{"formula": "(0 0 1)-oriented SrCuO₂ surface", "sg": "Cmcm, #63", "case": "SrCuO₂ termination above SrCuO₂, from the bulk band edges", "xc": "HSE06", "electron affinity [eV]": 1.28}
{"formula": "InNbO4", "sg": "P2/c", "case": "interstitial O", "xc": "r2SCAN with HSE06 band edges", "remark": "further charges may be stable", "zero phonon line (electron capture at charge -1) [eV]": 2.41, "relaxation energy (electron capture at charge -1) [eV]": 1.52, "mean phonon energy (electron capture at charge -1) [meV]": 67, "lower bound on the Huang Rhys factor (electron capture at charge -1)": 22.7, "classical barrier to nonradiative capture (electron capture at charge -1) [eV]": 0.13, "emission peak if radiative (electron capture at charge -1) [eV]": 0.88}
{"formula": "MgZn₇Se₈", "sg": "F-43m, #216", "case": "point defect Se_Zn, site multiplicity 4, Wyckoff letter b, coordinates 0.5, 0.5, 0.5", "xc": "r2SCAN with HSE06 band edges", "transition level above valence band (-1/-2) [eV]": 2.02, "transition level below conduction band (-1/-2) [eV]": 0.47}
{"formula": "β-gallium oxide", "case": "Sn_Ga–C_O complex", "xc": "r²SCAN", "remark": "C_O–Sn_Ga(+5) may not be converged", "metastable transition level above valence band (+5/+4) [eV]": 1.54}
{"formula": "zirconium nitride bromide", "sg": "R-3m, #166", "case": "point defect Hᵢ", "xc": "r2SCAN+rVV10 with HSE06 band edges", "transition level above valence band (+1/-1) [eV]": 1.77, "transition level below conduction band (+1/-1) [eV]": 0.60}
{"formula": "YCo4B", "sg": "P6/mmm", "case": "neutral B vacancy, B-rich", "xc": "r²SCAN", "unrelaxed formation energy [eV]": 1.81, "change of net moment [μB]": 1.3}
{"formula": "Rb2AgNbS4", "sg": "Fddd", "case": "Nb on Ag's site", "xc": "r2SCAN+rVV10 with HSE06 band edges", "transition level above valence band (+1/0) [eV]": 1.28, "transition level below conduction band (+1/0) [eV]": 1.85, "transition level above valence band (0/-1) [eV]": 2.91, "transition level below conduction band (0/-1) [eV]": 0.22}
{"formula": "β-silicon nitride", "case": "Si_N–Al_Si complex", "xc": "r²SCAN", "binding energy (positive if they attract) (Al_Si(0) + Si_N(+2) → Al_Si–Si_N(+2)) [eV]": 2.38, "binding energy (positive if they attract) (Al_Si(-1) + Si_N(+1) → Al_Si–Si_N(0)) [eV]": -0.09, "binding energy (positive if they attract) (Al_Si(-1) + Si_N(-1) → Al_Si–Si_N(-2)) [eV]": -1.03}
{"formula": "CaAl₂Te₄", "sg": "P4/nbm, #125", "case": "point defect Ca_Al, Wyckoff position 2d (0.75, 0.25, 0.5)", "xc": "r2SCAN+rVV10 with HSE06 band edges", "remark": "further charges may be stable", "unpaired electrons (charge 0)": 1, "unpaired electrons (charge -1)": 0.00}
{"formula": "ullmannite (nickel antimony sulfide)", "case": "neutral point defect V_Ni, Ni-rich growth conditions", "xc": "r²SCAN", "unrelaxed formation energy [eV]": 1.36, "change of net moment [μB]": 0.0}
{"formula": "zinc-blende ZnSe", "case": "Li–vacancy pair moving on the Zn sublattice, q = -3", "xc": "HSE06", "remark": "The guest and the vacancy have formal charges of one sign, so they may repel, and be kept together only by the definition; this method missed its lab check", "migration barrier (in all three dimensions) [eV]": 1.19}
{"formula": "SrAg2MnV2O8", "sg": "C2/c", "case": "(110) surface, ending in O (out of AgVO2) over O, AgO, V, AgVO (out of AgVO2) and O, from the bulk band edges", "xc": "HSE06", "ionization energy [eV]": 7.21}
{"formula": "LuAlO3", "sg": "Pnma", "case": "(010) surface, ending in half a plane of LuO over O", "xc": "r²SCAN", "filled surface states above valence top [eV]": 1.08, "empty surface states below conduction bottom [eV]": 2.02, "tensile surface stress averaged over directions [N/m]": -0.4}
{"formula": "(0 1 0)-oriented NaCdVO₄ surface", "sg": "Cmcm, #63", "case": "2 O termination above Na", "xc": "r²SCAN", "outer atoms move out from slab middle (O) [Å]": -0.12}
{"formula": "diamond cubic Si", "sg": "Fd-3m", "case": "Se on Si's site next to Te on Si's site", "xc": "HSE06", "remark": "shallow levels aren't counted", "highest stable charge [e]": 2, "lowest stable charge [e]": 0}
{"formula": "(0 0 1)-oriented La₃Si₂ surface", "sg": "P4/mbm, #127", "case": "LaSi₂ termination above 2 La and, on the other side, 2 La termination above LaSi₂", "xc": "r²SCAN", "mean surface energy [J/m²]": 1.01, "mean tensile surface stress averaged over directions [N/m]": 1.5}